| formula | system | theory | remark | energy of the substitutional Al above the most stable state of Al there [eV] | energy of the pair of substitutional Al and a vacancy on Cu sites above the most stable state of Al there [eV] | energy of the Al interstitial or interstitialcy above the most stable state of Al there [eV] |
|---|---|---|---|---|---|---|
| diffusion of Al along the Σ11 (113)[1$\bar{1}$0] symmetric tilt GB in fcc Cu | - | GGA-PBEsol | the same calculation in r2SCAN missed its lab check | 0.00 | 1.03 | 2.10 |
| Al diffusion along the coincidence interface of Cu(111) with β-Si3N4(0001) | coincidence-site match of 9:1 surface cells, θ = 0°, Si$_{3}$N$_{4}$ strain -0.3%, -0.3% | r²SCAN | this method missed its lab check; an idealized interface | 0.00 | 0.56 | 0.49 |